DFT results

Calculations on charge-compensated Pb-doped tetragonal ZrO2 (P42/nmc) with Pb on 3.12% of cation sites and vacancies on 1.56% of O sites (stress-free, one quasi-random Zr31PbO63 cell) with GGA-PBEsol (remark: the same calculation in r2SCAN+rVV10 missed its lab check; functionals disagree widely) yield a mean static relative permittivity at constant strain of 59.8, a lowest principal low-frequency permittivity at constant strain, electronic plus ionic of 21.3, a middle principal static relative permittivity at fixed strain of 78.7 and a highest principal static relative permittivity at constant strain of 79.4. With HSE, we obtain for Al-substituted HfO2 in the tetragonal P42/nmc structure (6.25% of cation sites, filled layer by layer in adjacent planes normal to the polar phase's c axis) with charge-balancing vacancies on 1.56% of the O sublattice (stress-free, Hf30Al2O63 cell) (remark: the same calculation in r2SCAN+rVV10 missed its lab check; the tetragonal cell is distorted, and is tetragonal only on average) a mean static relative permittivity at constant strain of 26.9, a lowest principal low-frequency permittivity at constant strain, electronic plus ionic of 18.9, a middle principal static relative permittivity at fixed strain of 30.3 and a highest principal static relative permittivity at constant strain of 31.4. Calculations on La,Si-codoped t-Hf0.5Zr0.5O2 (P42/nmc) with 6.25% La and 3.12% Si on the cation sublattice and 1.56% of O sites vacant for charge compensation (stress-free, one quasi-random Zr15Hf14La2SiO63 cell) with LDA (remark: the same calculation in r2SCAN+rVV10 missed its lab check) yield a mean static relative permittivity at constant strain of 34.6, a lowest principal low-frequency permittivity at constant strain, electronic plus ionic of 24.2, a middle principal static relative permittivity at fixed strain of 38.0 and a highest principal static relative permittivity at constant strain of 41.4. Calculations on tetragonal (P42/nmc) HfO2 with Zr on 75% of the cation sites, with the dopants filling adjacent cation planes in turn, normal to the polar phase's c axis (stress-free, Zr24Hf8O64 cell) with r²SCAN (remark: the same calculation in r2SCAN+rVV10 missed its lab check) yield a mean static relative permittivity at constant strain of 65.8, a lowest principal low-frequency permittivity at constant strain, electronic plus ionic of 17.8, a middle principal static relative permittivity at fixed strain of 87.4 and a highest principal static relative permittivity at constant strain of 92.1.